First-principles data

| Formula | Space group | Theory | Result |
|---|---|---|---|
| Sr<sub>3</sub>SbBO<sub>3</sub> | P6<sub>3</sub>/mmc | hybrid DFT (HSE06) | theoretical lowest direct bandgap 3.03 eV |
| SrCrF<sub>4</sub> | I4/mcm | r2SCAN+U | bulk modulus B<sub>0</sub> 72 GPa |